Computed values

Within r2SCAN, MnRuSn (C2/m) is found to have a D_calc of 9.44 g/cc, an energy above the lowest-energy combination of other phases of 56 meV atom⁻¹, a cohesion energy of 4.38 eV per atom and a N(E_F) of 0.31 per eV per atom. TaMoN (P4/nmm) was studied in PBEsol, where its D_calc equals 13.27 g/cc, its energy above the lowest-energy combination of other phases equals 1 meV atom⁻¹ and its N(E_F) equals 0.24 per eV per atom.